{"compound": "HeZn6O6", "space_group": "#200", "method": "r2SCAN + SOC", "SO split-off energy [eV]": 0.029, "valence-band spin-splitting energy [meV]": 0.00, "spin-splitting parameter α of the valence band [eV Å]": 0.00, "spin-orbit-induced spin splitting in the conduction band [meV]": 0.00, "conduction-band spin-splitting coefficient α [eV Å]": 0.00}
{"compound": "NbCa2Na3Se6", "space_group": "#12", "method": "r2SCAN + SOC", "SO split-off energy [eV]": 0.42, "valence-band spin-splitting energy [meV]": 0.00, "spin-splitting parameter α of the valence band [eV Å]": 0.00, "spin-orbit-induced spin splitting in the conduction band [meV]": 0.00, "conduction-band spin-splitting coefficient α [eV Å]": 0.00}
{"compound": "H3SI", "space_group": "#160", "method": "r2SCAN + SOC", "SO split-off energy [eV]": 0.99, "valence-band spin-splitting energy [meV]": 23, "spin-splitting parameter α of the valence band [eV Å]": 0.37, "spin-orbit-induced spin splitting in the conduction band [meV]": 0.00}
{"compound": "ordered SrTe0.5Se0.5", "space_group": "#166", "method": "r2SCAN + SOC", "SO split-off energy [eV]": 0.69, "valence-band spin-splitting energy [meV]": 0.00, "spin-splitting parameter α of the valence band [eV Å]": 0.00, "spin-orbit-induced spin splitting in the conduction band [meV]": 0.00, "conduction-band spin-splitting coefficient α [eV Å]": 0.00}
{"compound": "ordered CaSe0.5S0.5", "space_group": "#166", "method": "r2SCAN + SOC", "SO split-off energy [eV]": 0.28, "valence-band spin-splitting energy [meV]": 0.00, "spin-splitting parameter α of the valence band [eV Å]": 0.00, "spin-orbit-induced spin splitting in the conduction band [meV]": 0.00, "conduction-band spin-splitting coefficient α [eV Å]": 0.00}
{"compound": "GaSrGeH", "space_group": "#156", "method": "r2SCAN + SOC", "SO split-off energy [eV]": 0.18, "valence-band spin-splitting energy [meV]": 0.00, "spin-orbit-induced spin splitting in the conduction band [meV]": 0.00, "conduction-band spin-splitting coefficient α [eV Å]": 0.22}
{"compound": "GaCa5Br5", "space_group": "#12", "method": "r2SCAN + SOC", "SO split-off energy [eV]": 0.069, "valence-band spin-splitting energy [meV]": 0.00, "spin-splitting parameter α of the valence band [eV Å]": 0.00, "spin-orbit-induced spin splitting in the conduction band [meV]": 0.00, "conduction-band spin-splitting coefficient α [eV Å]": 0.00}
{"compound": "ordered BeSnAs0.5P1.5", "space_group": "#5", "method": "r2SCAN + SOC", "SO split-off energy [eV]": 0.15, "valence-band spin-splitting energy [meV]": 4, "spin-splitting parameter α of the valence band [eV Å]": 0.37, "spin-orbit-induced spin splitting in the conduction band [meV]": 3}
{"compound": "WO3", "space_group": "#204", "method": "r2SCAN + SOC", "SO split-off energy [eV]": 0.020, "valence-band spin-splitting energy [meV]": 0.00, "spin-splitting parameter α of the valence band [eV Å]": 0.00, "conduction-band spin-orbit splitting Δ_SO [eV]": 0.55, "spin-orbit-induced spin splitting in the conduction band [meV]": 0.00}
{"compound": "cubic Zr3N4", "method": "r2SCAN + SOC", "SO split-off energy [eV]": 0.080, "valence-band spin-splitting energy [meV]": 0.00, "spin-orbit-induced spin splitting in the conduction band [meV]": 0.00}